Simulation summary

r2SCAN gives a (010) film of Pt5In (about 12 Å thick) a work function of 5.52 eV.
r2SCAN gives the trigonal InSnSb(11$\bar{2}$0) surface (P3m1, trigonal) (film thickness 10.7 Å) a work function of 4.18 eV.